First-principles data

Cd2GeS4 [I-42m] | r2SCAN+rVV10 shifted to the HSE06 gap | ordinary refractive index at 589 nm: 2.41 | refractive index along the c axis at 589 nm: 2.34
NiMg₆CaO₈ [P4/mmm, tetragonal] | r2SCAN+U | net magnetic moment μ: 0.00 μB/atom
La6Zn5Sn [Cmmm] | DFT-r2SCAN | bulk elastic modulus: 49 GPa
Sc11Ru4Sn9 [Cmmm] | DFT-r2SCAN | DOS at the Fermi level (SOC included): 0.43 per eV per atom